Within DFT-HSE06, Eu(SO4)(OH) in P21/c is found to have a high-frequency relative permittivity of 3.05, a refractive index n of 1.75, a birefringence of 0.020, a R (below E_g) of 0.074 and an electronic dipole polarizability of 8.67 Å³ per formula unit.

Rb2LiGaF6 in R-3m was studied in DFT-r2SCAN, where its high-frequency relative permittivity equals 2.14, its ε_0 − ε_∞ equals 4.96, its refractive index n equals 1.46, its birefringence equals 0.001, its R (below E_g) equals 0.035 and its electronic dipole polarizability equals 9.20 Å³ per formula unit.

Within r2SCAN and r2SCAN+rVV10, MgSe in R3m is found to have a high-frequency relative permittivity of 4.24, an ε_0 − ε_∞ of 2.41, a refractive index n of 2.06, a birefringence of 0.014, a R (below E_g) of 0.120 and an electronic dipole polarizability of 6.46 Å³ per formula unit. Experimentally, MgSe (rock salt, Fm-3m) has a refractive index of 2.44 (at 589 nm). Experimentally, MgSe (rock-salt, Fm-3m) has an electronic permittivity of 5.95.

Within DFT-HSE06, CaAg2ZnF8 in P-1 is found to have a high-frequency relative permittivity of 2.63, a refractive index n of 1.62, a birefringence of 0.202, a R (below E_g) of 0.056 and an electronic dipole polarizability of 14.4 Å³ per formula unit.

Within r2SCAN and r2SCAN+rVV10, Mg2Cd2Te3Se in C2 is found to have a high-frequency relative permittivity of 5.85, an ε_0 − ε_∞ of 2.73, a refractive index n of 2.42, a birefringence of 0.005, a R (below E_g) of 0.172 and an electronic dipole polarizability of 37.9 Å³ per formula unit.

Sr4OI6 in P63mc was studied in r2SCAN and r2SCAN+rVV10, where its high-frequency relative permittivity equals 3.92, its ε_0 − ε_∞ equals 5.12, its refractive index n equals 1.98, its birefringence equals 0.001, its R (below E_g) equals 0.108 and its electronic dipole polarizability equals 45.0 Å³ per formula unit.

Within DFT-HSE06, half-Heusler ThRhSb is found to have a high-frequency relative permittivity of 16.0, a refractive index n of 4.00, a birefringence of 0.000, a R (below E_g) of 0.360 and an electronic dipole polarizability of 14.8 Å³ per formula unit.

Within DFT-r2SCAN, La6Ti2O5S8 in P21/m (remark: has imaginary modes) is found to have a high-frequency relative permittivity of 6.63, a refractive index n of 2.58, a birefringence of 0.042, a R (below E_g) of 0.194, an electronic dipole polarizability of 65.3 Å³ per formula unit and an ω_LO,max of 720 cm^-1.

Within DFT-r2SCAN, KLa2NbO6 in C2/m is found to have a high-frequency relative permittivity of 3.88, an ε_0 − ε_∞ of 10.7, a refractive index n of 1.97, a birefringence of 0.041, a R (below E_g) of 0.107 and an electronic dipole polarizability of 18.5 Å³ per formula unit.

Within DFT-r2SCAN, CaV2O6 in C2/m is found to have a high-frequency relative permittivity of 4.67, an ε_0 − ε_∞ of 13.9, a refractive index n of 2.16, a birefringence of 0.365, a R (below E_g) of 0.135 and an electronic dipole polarizability of 14.6 Å³ per formula unit.

Within r2SCAN and r2SCAN+rVV10, RbDyZnTe3 in Cmcm is found to have a high-frequency relative permittivity of 6.23, an ε_0 − ε_∞ of 5.63, a refractive index n of 2.50, a birefringence of 0.437, a R (below E_g) of 0.183 and an electronic dipole polarizability of 30.6 Å³ per formula unit.

Within DFT-HSE06, Ga4SnO7 in Pmn21 is found to have a high-frequency relative permittivity of 3.36, a refractive index n of 1.83, a birefringence of 0.047, a R (below E_g) of 0.086 and an electronic dipole polarizability of 18.4 Å³ per formula unit.

MnTaVO6 in P-31c was studied in DFT-HSE06, where its high-frequency relative permittivity equals 6.36, its refractive index n equals 2.52, its birefringence equals 0.349, its R (below E_g) equals 0.187 and its electronic dipole polarizability equals 15.3 Å³ per formula unit.

Within DFT-HSE06, LiBF4 in P3121 is found to have a high-frequency relative permittivity of 1.66, a refractive index n of 1.29, a birefringence of 0.003, a R (below E_g) of 0.016 and an electronic dipole polarizability of 3.14 Å³ per formula unit.

Within DFT-HSE06, SrAg2O2 in I41/amd is found to have a high-frequency relative permittivity of 4.98, a refractive index n of 2.23, a birefringence of 0.054, a R (below E_g) of 0.145 and an electronic dipole polarizability of 11.4 Å³ per formula unit.

Within DFT-r2SCAN, LiTiO(PO4) in Pnma is found to have a high-frequency relative permittivity of 3.56, an ε_0 − ε_∞ of 7.92, a refractive index n of 1.89, a birefringence of 0.156, a R (below E_g) of 0.095 and an electronic dipole polarizability of 9.38 Å³ per formula unit.

Within DFT-HSE06, PtS2 in R-3m is found to have a high-frequency relative permittivity of 8.79, a refractive index n of 2.96, a birefringence of 1.437, a R (below E_g) of 0.246 and an electronic dipole polarizability of 11.5 Å³ per formula unit.

Within DFT-HSE06, P2S7 in P21/c is found to have a high-frequency relative permittivity of 4.64, a refractive index n of 2.15, a birefringence of 0.326, a R (below E_g) of 0.134 and an electronic dipole polarizability of 28.9 Å³ per formula unit.

Within DFT-HSE06, In2S3 in P61 is found to have a high-frequency relative permittivity of 5.29, a refractive index n of 2.30, a birefringence of 0.018, a R (below E_g) of 0.155 and an electronic dipole polarizability of 18.1 Å³ per formula unit. When In2S3 (β, I41/amd) is measured, the electronic permittivity is 6.5 (300 K, n-type). When In2S3 (γ, P-3m1) is measured, the refractive index is 3.06 (300 K, As-doped).

rock salt BaTe was studied in r2SCAN and r2SCAN+rVV10, where its high-frequency relative permittivity equals 5.37, its ε_0 − ε_∞ equals 5.72, its refractive index n equals 2.32, its birefringence equals 0.000, its R (below E_g) equals 0.158 and its electronic dipole polarizability equals 12.2 Å³ per formula unit. As measured, it has an electronic permittivity of 5.66 (rock-salt) and a refractive index of 2.44 (at 589 nm).

KMoO3(IO3) in P21/c was studied in DFT-HSE06, where its high-frequency relative permittivity equals 3.43, its refractive index n equals 1.85, its birefringence equals 0.256, its R (below E_g) equals 0.089 and its electronic dipole polarizability equals 15.0 Å³ per formula unit.

Within DFT-r2SCAN, ZnSn(SO4)2 in R-3 (remark: has imaginary modes) is found to have a high-frequency relative permittivity of 3.50, a refractive index n of 1.87, a birefringence of 0.070, a R (below E_g) of 0.092, an electronic dipole polarizability of 15.3 Å³ per formula unit and an ω_LO,max of 1185 cm^-1.

Within DFT-HSE06, Sm3MnGaS7 in P63 is found to have a high-frequency relative permittivity of 6.50, a refractive index n of 2.55, a birefringence of 0.042, a R (below E_g) of 0.191 and an electronic dipole polarizability of 40.1 Å³ per formula unit.

Within DFT-HSE06, Na3Ca3InP4 in P63mc is found to have a high-frequency relative permittivity of 6.41, a refractive index n of 2.53, a birefringence of 0.117, a R (below E_g) of 0.188 and an electronic dipole polarizability of 41.3 Å³ per formula unit.

SrAl2SiO6 in C2/c was studied in DFT-HSE06, where its high-frequency relative permittivity equals 2.63, its refractive index n equals 1.62, its birefringence equals 0.041, its R (below E_g) equals 0.056 and its electronic dipole polarizability equals 11.0 Å³ per formula unit.

Within r2SCAN+U and HSE06, FeNbO4 in C2/m is found to have a high-frequency relative permittivity of 4.70, an ε_0 − ε_∞ of 14.4, a refractive index n of 2.17, a birefringence of 0.093, a R (below E_g) of 0.136 and an electronic dipole polarizability of 10.1 Å³ per formula unit.

BaLaMgTaO6 in F-43m was studied in DFT-r2SCAN (remark: has imaginary modes), where its high-frequency relative permittivity equals 4.50, its refractive index n equals 2.12, its birefringence equals 0.000, its R (below E_g) equals 0.129, its electronic dipole polarizability equals 16.8 Å³ per formula unit and its ω_LO,max equals 715 cm^-1.

struvite-type TlMgAsO4·6H2O was studied in DFT-HSE06, where its high-frequency relative permittivity equals 2.54, its refractive index n equals 1.59, its birefringence equals 0.009, its R (below E_g) equals 0.052 and its electronic dipole polarizability equals 19.4 Å³ per formula unit.

Ba3LaInO6 in R-3c was studied in DFT-r2SCAN, where its high-frequency relative permittivity equals 4.11, its ε_0 − ε_∞ equals 15.8, its refractive index n equals 2.03, its birefringence equals 0.071, its R (below E_g) equals 0.115 and its electronic dipole polarizability equals 23.8 Å³ per formula unit.

Hf2TiPt4Sb4 in I-42m was studied in DFT-HSE06, where its high-frequency relative permittivity equals 15.3, its refractive index n equals 3.92, its birefringence equals 0.106, its R (below E_g) equals 0.352 and its electronic dipole polarizability equals 48.6 Å³ per formula unit.

Cu3Fe4V6O24 in P1 was studied in DFT-HSE06, where its high-frequency relative permittivity equals 4.64, its refractive index n equals 2.15, its birefringence equals 0.115, its R (below E_g) equals 0.134 and its electronic dipole polarizability equals 60.1 Å³ per formula unit.

Within r2SCAN+U and HSE06, MnNbO3 in P-1 is found to have a high-frequency relative permittivity of 5.58, an ε_0 − ε_∞ of 11.4, a refractive index n of 2.36, a birefringence of 0.412, a R (below E_g) of 0.164 and an electronic dipole polarizability of 8.48 Å³ per formula unit.